According to r2SCAN, an O atom (bonded to 2 In and 2 Zn; 3.61 Å from the defect) at an O vacancy holding two H (charge +2; as one H on metal and a hydroxyl; the missing O was bonded to 2 Ga and 2 Zn; nearest metals Ga at 1.8 Å, Ga at 1.9 Å, Zn at 2.6 Å, Zn at 3.4 Å and Zn at 3.6 Å) in a-InGaZnO<sub>4</sub> (low density, 5.24 g/cc) (remark: not checked against measurements; a learned potential made the glass; includes a lasting rearrangement of the glass; without the cell's charged background, about 0.2 eV higher per unit of positive charge; with the core hole its sign may differ) has an initial-state contribution to the O 1s binding energy shift from the average over O atoms in the defect-free film of 0.09 eV and an O 1s binding energy shift without final-state effects, relative to the same atom in the absence of the defect of -0.07 eV.

At the rev-vdW-DF2 on r2SCAN+rVV10 geometries level, one Hf adatom on unsupported graphene with a double vacancy whose 4 dangling bonds are each capped by one H (remark: the same calculation in r2SCAN+rVV10 missed its lab check) shows an E<sub>TS</sub> − E<sub>free</sub> atom for penetration through the sheet of -2.18 eV and an energy relative to an adatom on the pristine sheet at the transition state for passing through of -0.56 eV.

At the ωB97M-V//ωB97X-D3(BJ) level, dissociative electron attachment to gas-phase NiOI yielding NiO⁻ + I (remark: not checked against measurements; a ground state's spin is unsure) shows an E<sub>th</sub> (thermochemical, 0 K) of 0.89 eV.

At the HSE06-D3(BJ)//r2SCAN+rVV10 level, the etch step (*Si)GeCl3 + Cl2(g) → *SiCl + GeCl4(g) (Cl2 breaking the last Ge-Si back bond; once the site has reacted with 2 Cl2; Ge in place of the reacting Si atom) on Si(100)-(2×1), with one Cl on each dimer atom (1.18 nm² cell) (remark: not checked against measurements; includes the strain of a crowded layer) shows a ΔE (separated reactants → separated products) of -3.54 eV.

At the LAK on r2SCAN geometries level, a Zn atom (bonded to 4 O; 3.63 Å from the defect) at an O vacancy holding two H (charge 0; as two H on metals; the missing O was bonded to 3 In and 1 Ga; nearest metals Ga at 1.9 Å, In at 2.3 Å, In at 2.3 Å, In at 2.4 Å and In at 3.5 Å) in In-Ga-Zn oxide (amorphous, 5:1:3 metal atomic ratio) (remark: such values missed their lab check; a learned potential made the glass) shows a C_Q(⁶⁷Zn) of 31.7 MHz.

According to r2SCAN+rVV10//rev-vdW-DF2, gaseous CuC5F6HN2 in the saturated vapor over solid Cu3(C5HF6N2)3 (C5HF6N2 has SMILES FC(F)(F)c1cc(C(F)(F)F)[n-]n1) (molecular crystal, space group P-1, 2 formula units per primitive cell) (remark: the same calculation in rev-vdW-DF2 missed its lab check on differences between like compounds; melting and decomposition are ignored; a very soft mode may overstate the entropy and pressure) has a mole fraction x at the 1 Torr vapor-pressure temperature of 4e-16.

According to r2SCAN+rVV10, Nd-doped anatase TiO<sub>2</sub> with 2 Nd substituting for Ti and 1 oxygen vacancy per 16 formula units (lowest arrangement found, stress-free, space group P1) (remark: not checked against measurements) has a shortest unit-cell edge of 3.782 Å, a second-longest unit-cell edge of 3.811 Å, a longest cell parameter of 10.200 Å, a formula unit volume V<sub>fu</sub> of 36.75 Å3 and a maximum displacement d<sub>max</sub> from ideal sites of 0.79 Å.

At the rev-vdW-DF2 level, AlBrCl<sub>3</sub> adsorbed on the (110) facet of Al<sub>3</sub>Ti with Al as the terminating layer (remark: this method missed its lab check; some starts fell apart, so it may be short-lived) shows a formation energy referenced to solid Al and gas-phase HBr, HCl and H<sub>2</sub> of -5.84 eV.